Calculated properties

a free-standing (111) film of 5 cation layers cut from polar orthorhombic (Pca21) HfO2, polar axis c, with 3 HCl taken up on each face per 45 Å² cell by LDA on r2SCAN+rVV10 geometries (remark: not checked against measurements; includes the effect of the field from its faces' net charge) -> surface excess energy per unit area relative to the parent crystal and gaseous HCl at 0 K, averaged over both sides -0.147 J/m2, formation energy relative to monoclinic P21/c bulk and gas-phase HCl at 0 K 7.5 meV per cation, ΔE per adsorbed HCl with respect to the clean film (negative when adsorption is favored) -1.696 eV
freestanding ZrO2 membrane with (001) faces and 6 cation layers, derived from the tetragonal P42/nmc polymorph, H2O adsorbed on both surfaces at 3 per 26 Å² each, indexed to lattice parameters 3.6, 3.6 and 5.2 Å by r2SCAN+rVV10 (remark: not checked against measurements; the film left that phase as it relaxed, and what it became depends on the search) -> surface excess energy per unit area relative to the parent crystal and gaseous H2O at 0 K, averaged over both sides -0.545 J/m2, formation energy relative to monoclinic P21/c bulk and gas-phase H2O at 0 K -85.7 meV per cation
a free-standing (011) film of 8 cation layers cut from polar orthorhombic (Pca21) Hf0.5Zr0.5O2, polar axis c, Hf and Zr in alternate planes, with 1 HCl taken up on each face per 37 Å² cell by LDA on r2SCAN+rVV10 geometries (remark: not checked against measurements; includes the effect of the field from its faces' net charge; it may have no barrier to the lower form; only metastable) -> surface excess energy per unit area relative to the parent crystal and gaseous HCl at 0 K, averaged over both sides 0.900 J/m2, formation energy relative to monoclinic P21/c bulk and gas-phase HCl at 0 K 306.6 meV per cation